Simulation summary

otherwise clean Ge(001)-2×1 with one Sn atom as the first atom's dimer partner, reaction H* + H* → H2(g) (recombinative desorption) at neighbouring atoms of two dimers in one row (Ge-H and Ge-H), 2.56 nm² supercell / r2SCAN+rVV10 (remark: not checked against measurements) / ΔE_rxn (separated products) 1.06 eV / reaction energy to the adsorbed products, before desorption 0.99 eV / product desorption energy 0.07 eV
pyridine adsorbed on bare GaAs(110), coverage 0.74 per nm², intact / r2SCAN+rVV10 / net QTAIM charge of the adsorbate 0.07 e / adsorption-induced change in vacuum level, ΔE_vac -1.05 eV
gas-phase ion-pair formation e⁻ + Zr(MeCp) → Zr⁺ + MeCp⁻ + e⁻ / B2GP-PLYP-D3(BJ)//ωB97X-D3(BJ) (remark: not checked against measurements; a ground state's spin is unsure; an electronic state is unsure; an atom's spin-orbit lowering may be too small) / minimum energy thermochemically required for the reaction at 0 K 8.77 eV
aqueous [Fe(C2H2N3)(H2O)5]⁺, octahedral, quintet, ligand bound by 1 ring N; ligand, in any protonation state: 1,2,4-triazole / B3LYP-D4/C-PCM with no outer waters / bond distance d(O–H) for the H with the most positive atomic charge 0.971 angstrom / zero-point vibrational energy (ZPVE) 447.4 kJ/mol / coordination number of the Fe center 6
Si(001)-(2×1) with all other surface sites capped by H, reaction SiH2* → Si* + H2(g) (elimination from an adsorbed fragment; the group's H leaves with one of its own H atoms) bridging neighbouring atoms of two dimers in one row (Si and Si), 2.36 nm² supercell / ωB97M-V//r2SCAN+rVV10 with a CCSD(T) cluster correction (remark: not checked against measurements) / ΔE_rxn (separated products) 1.39 eV / reaction energy to the adsorbed products, before desorption 1.36 eV / product desorption energy 0.02 eV
gas-phase Si2H6 activation by Rh(acac)(cod) leading to the oxidative addition product Rh(SiH3)2(acac)(cod), acac: acetylacetonate, cod: 1,5-cyclooctadiene / ωB97X-D3(BJ) / length of the broken Si–Si bond at the product geometry 2.94 angstrom / Si–Si Mayer bond order in the product (cleaved bond) 0.15 / Rh-Si distance (shorter new bond in the product) 2.30 Å / Rh-Si Mayer bond order (shorter new bond in the product) 0.89 / Rh-Si distance (longer new bond in the product) 2.33 Å / Rh-Si Mayer bond order (longer new bond in the product) 0.90
CH2C(C)C(C)CHCHC on Ru(0001) / rev-vdW-DF2 (remark: this method missed its lab check) / formation energy relative to CH4(g) and H2(g) 7.47 eV
clean Pt(111), reaction Hf(MeCp)2Me2 → Hf(MeCp)Me2* + MeCp* (Hf(MeCp)2Me2 = dimethylbis(methylcyclopentadienyl)hafnium), at a gas pressure of 10 Pa, in a 1.07 nm² simulation cell / transition-state theory on rev-vdW-DF2//r2SCAN+rVV10 (remark: this method missed its lab check on sticking probabilities; a higher saddle may lie on the way; a lower, reacted state exists; crowded by its periodic images; its electronic state is in doubt; the saddle may be that of another motion) / log10(net TOF / s⁻¹) at 150 °C, without competing reactions 4.1 / log10(net TOF / s⁻¹) at 250 °C, without competing reactions 4.1 / log10(net TOF / s⁻¹) at 350 °C, without competing reactions 4.0 / log10(net TOF / s⁻¹) at 450 °C, without competing reactions 4.0
amorphous gallium zinc oxide with an atomic Ga:Zn ratio of 2:1, Ga atom (bonded to 5 O; 3.71 Å from the defect) at interstitial H (charge -1; as H on metal; nearest metals Ga at 1.6 Å, Zn at 1.8 Å, Ga at 2.9 Å, Ga at 3.2 Å and Zn at 3.2 Å) / LAK on r2SCAN geometries (remark: such values missed their lab check; a learned potential made the glass; usually not the lowest form at this charge; includes a lasting rearrangement of the glass) / NQCC C_Q for Ga-71 -13.6 MHz
clean (0001)-oriented α-Al2O3 surface, F atom (bonded to C; one of 2 alike) of intact adsorbed CHF3, areal coverage of 0.73 per square nanometer / r2SCAN ΔSCF on r2SCAN+rVV10 geometries (remark: not checked against measurements) / F 1s binding energy shift relative to F bonded to C in gas-phase CHF3 -0.15 eV / ΔBE_initial(F 1s) vs. F bonded to C in CHF3(g) 0.91 eV / final-state contribution to the F 1s core-level shift relative to F bonded to C in gas-phase CHF3 -1.06 eV
the gas-phase ion-pair formation e⁻ + SeCl(OEt) → SeCl⁻ + OEt⁺ (rearranged) + e⁻ / ωB97M-V//ωB97X-D3(BJ) (remark: not checked against measurements) / minimum energy thermochemically required for the reaction at 0 K 6.14 eV
alpha-quartz SiO2 (P3221), Os on Si's site, net spin 2 μB at charge +2 and 1 μB at charge +1 / r2SCAN (remark: the spin is unsure; such barriers missed their lab check, and real ones can be far lower) / classical barrier for hole capture at charge state +1 (configuration-coordinate diagram) 0.19 eV
Sc3PbC (Pm-3m), structure optimized with r2SCAN / PBEsol / areal ballistic conductance for transport normal to the (001) plane 0.386 ×10¹⁵ S/m² / areal ballistic conductance for transport normal to the (110) plane 0.361 ×10¹⁵ S/m² / areal ballistic conductance for transport normal to the (111) plane 0.360 ×10¹⁵ S/m²
aqueous cleavage of the Si-Si bond of SiH2(OH)-SiH2BH3⁻ (a cluster model of boron-doped silicon) by OH⁻, plus 3 explicit H2O, etchant conc. 1 M, proceeding associatively / LC-ωPBE-D3(BJ)/SMD//B3LYP-D4 (remark: this method missed its lab check; continuum solvation is poor at so high a charge) / Gibbs free energy of the product complex relative to the separated reactants at 25 °C -93.7 kJ/mol
gas-phase reaction Ir(dmp)3 → Ir(dmp)2 + dmp, dmp: 3-dimethylaminopropyl / ωB97M(2)//PBE0-D3(BJ) (remark: not checked against measurements) / bond dissociation enthalpy at 298 K 307.6 kJ/mol
gas-phase reaction Si(OCH3)3(CH2CH2CH3) + C6H5OH → Si(OCH3)2(OC6H5)(CH2CH2CH3) + CH3OH, second reactant: a molecular model of a phenolic hydroxyl; surface modeled: an oxidised carbon mask, or a resist / ωB97M-V//ωB97X-D3(BJ) (remark: not checked against measurements) / ΔH_rxn at 298 K -2.6 kJ/mol / molar Gibbs energy change on reaction at 100 °C and a pressure of 1 bar 6.5 kJ/mol / molar Gibbs energy change on reaction at 200 °C and a pressure of 1 bar 9.3 kJ/mol / molar Gibbs energy change on reaction at 300 °C and a pressure of 1 bar 12.0 kJ/mol / molar Gibbs energy change on reaction at 400 °C and a pressure of 1 bar 14.8 kJ/mol